First-principles data

Compound & Symmetry & Functional & Permittivity at 633 nm (ε1) & Permittivity at 633 nm (ε2) \\
\hline
double perovskite Sr$_2$CeIrO$_6$ & - & r²SCAN & 3.7 & 4.0 \\
Sc$_2$SnC MAX phase & - & r²SCAN & -3.5 & 18 \\
Ti3SiCN & P-3m1 & r²SCAN & -3.5 & 19 \\
Ba2PdZn2 & C2/m & r²SCAN & -9.1 & 11 \\